With DFT (PBEsol), we obtain for Rb$_2$HfCl$_2$Br$_4$ [C2/m, #12] an atomic volume of 31.8 Å^3/atom.
With HSE06 hybrid DFT, we obtain for delafossite CuAlO2 [R-3m] (-3% biaxial strain in the (11-20) plane, other dimensions held) a theoretical E$_g$ of 3.68 eV.
Calculations on Cd$_2$SnSiP$_4$ [I$\bar{4}$, #82] with DFT (PBEsol) yield a reciprocal of the direction-averaged inverse hole effective mass of 0.293 m0, a modulus of rigidity (Hill average) of 34.27 GPa, an aggregate Young's modulus Y (VRH) of 88.91 GPa, a C11 of 105.8 GPa and a C12 of 55.97 GPa.
Calculations on Zr8Pt2AgAu [I4/mmm] (-2.4% biaxial strain in the (100) plane) with DFT (PBEsol) yield a frequency of the lowest Γ-point optical mode (negative values denote imaginary frequencies) of 15.47 1/cm.
Calculations on LiLuC$_2$O$_6$ [R$\bar{3}$, #148] (under uniaxial strain of +1.6% in the [0001] direction) with DFT (PBEsol) yield a frequency of the lowest Γ-point optical mode (negative values denote imaginary frequencies) of 89.65 1/cm, a mean high-frequency relative permittivity of 3.045, a mean long-wavelength refractive index of 1.745 and a n$_e$ − n$_o$ of -0.235.
With PET-OMat-S (machine-learned potential), we obtain for TaNbCr$_4$ [I$\bar{4}$m2, #119] an atomic volume of 13.9 Å^3/atom.
With PET-MAD-S 1.6 (machine-learned potential), we obtain for chalcopyrite copper gallium telluride [I$\bar{4}$2d, #122] a formation enthalpy of -0.36 eV atom⁻¹. Experimentally, it has a formation enthalpy of -168.2 kJ/mol, or -0.4358 eV/atom.
Calculations on AlB$_2$P$_2$As [Imm2, #44] (+1% equibiaxial strain in (100)) with DFT (PBEsol) yield a strain energy per atom of 2.720 meV/atom and an average of the two in-plane principal stresses (tension taken as positive) of 2.928 GPa.
With DFT (PBEsol), we obtain for BaCu$_2$GeS$_4$ [P3$_1$21, #152] (external pressure of 2 GPa) (remark: without LO-TO splitting) a maximum zone-center phonon frequency (no LO-TO splitting) of 399 1/cm.
Calculations on silicon [C2/m, #12] (external pressure of 2 GPa) with LAK yield a theoretical E$_g$ of 0.66 eV. When Si (cubic, Fd-3m) at ambient pressure is measured, the band gap is 1.12 eV (298 K).
With AM05, we obtain for BeMn$_3$Te$_4$ [P3m1, #156] (with the lattice vectors of BeCd$_3$Te$_4$) a net spin moment of 1.88 Bohr magnetons per atom.
With r2SCAN meta-GGA, we obtain for NiAs-type titanium(II) sulfide a theoretical E$_g$ of 0.00 eV.
Calculations on calcium fluoride [Fm$\bar{3}$m, #225] (under +1.12% shear between [110] and [001]) with SCAN yield a theoretical E$_g$ of 7.91 eV. In the lab, unstrained CaF2 (Fm-3m) shows a band gap of 12.6 eV.
Calculations on Ta2CrCo [Fm-3m] with GAM yield a θ$_D$^el of 382.8 K.
Calculations on Cu$_3$CdZn$_2$S$_6$ [P3m1, #156] with MACE-MPA-0 (machine-learned potential) yield a modulus of rigidity (Hill average) of 21.46 GPa, an aggregate Young's modulus Y (VRH) of 58.12 GPa, a C11 of 99.82 GPa, a C12 of 55.01 GPa, a C13 of 43.31 GPa and a C33 of 114.5 GPa.
With MACE-MPA-0 (machine-learned potential), we obtain for HfSn$_3$S$_5$Se$_3$ [R3m, #160] a formation enthalpy of -0.63 eV atom⁻¹.
Calculations on Ba$_2$CoZnO$_2$Se$_2$ [P3m1, #156] with DFT (PBEsol) (remark: not the ground state) yield a K$_0$ of 59 GPa.
Calculations on CaEu$_3$Sn$_8$ [P$\bar{3}$m1, #164] with PET-OMat-S (machine-learned potential) yield a Γ-point frequency of the computational cell's topmost phonon branch of 155.6 1/cm and an E$_{mix}$ (ref. CaSn$_2$ and EuSn$_2$, both P$\bar{3}$m1) of 1.384 meV/atom.
With HISS, we obtain for MgHg4S4Se [R3m] (+0.8% biaxial strain in the (0001) plane) a theoretical lowest direct bandgap of 1.179 eV, a strain energy per atom of 1.085 meV/atom and an average of the two in-plane principal stresses (tension taken as positive) of 0.854 GPa.
With r2SCAN meta-GGA, we obtain for Fe4Sn3 [I4/mmm] a frequency of the lowest Γ-point optical mode (negative values denote imaginary frequencies) of 39.52 1/cm.
Calculations on KNa$_2$P [Fm$\bar{3}$m, #225] with HSE06 hybrid DFT yield a CBM effective mass of 0.15 m0.
With DFT (PBEsol), we obtain for tetragonal CaSnN2 [I-42d, tetragonal] an atomic volume of 15.6 Å^3/atom.
Calculations on caesium dichloroiodide [P6$_3$/mmc, #194] (with the lattice vectors of RbICl$_2$) with r2SCAN meta-GGA (remark: without LO-TO splitting) yield a maximum zone-center phonon frequency (no LO-TO splitting) of 293 1/cm.
With r2SCAN meta-GGA, we obtain for Mo$_2$TiSi$_3$ [Amm2, #38] (under uniaxial strain of -0.75% in the [010] direction) a maximum first-shell Mo–neighbour separation r$_{max}$ of 3.215 angstrom and a strain averaged over the two transverse directions of 0.166 %.